Computed values

Task: estimate the PET-MAD-S 1.6 (machine-learned potential) result for ScTaC2 in Pmmn.
Answer: K_0 211 GPa